[LAK on r2SCAN geometries] low-density amorphous InGaZnO₄ (5.53 g/cm³), In atom (bonded to 5 O; 3.78 Å from the defect) at an O vacancy (charge +2; the missing O was bonded to 2 Ga and 1 Zn; nearest metals Ga at 1.8 Å, Zn at 2.0 Å, Ga at 2.1 Å, Ga at 3.3 Å and Ga at 3.7 Å) (remark: such values missed their lab check, which had only other elements; a learned potential made the glass): ¹¹⁵In nuclear quadrupole coupling constant (C_Q) = 327 MHz